First-principles data

| Formula | System | Method | Remark | Shortest bond length Al-N [Å] | Longest bond length Al-N [Å] | Bond length Al-N (to the adsorbate) [Å] |
|---|---|---|---|---|---|---|
| clean AlN(10-10) surface | surface Al atom (bonded to 3 N, and to N of the adsorbate; level with the adsorbate-free surface's top heavy atom; one of 2 alike) beside adsorbed HfCp(NMe2)3 (with a ligand detached from its metal), coverage 0.59 per nm² | r2SCAN+rVV10 | partly dissociated, with a bond stretched by over 18%; at best metastable, as a reacted form is lower | 1.83 | 1.93 | 1.91 |